Calculated properties

rhombohedral YFe$_2$OsB$_2$ (#166) by r²SCAN → largest local moment 2.20 μ_B, μ$_{0M}$ 0.00 T, absolute spin polarisation at the Fermi level 0.00 %, energy change from FM to the most stable non-FM ordering -34 meV per magnetic atom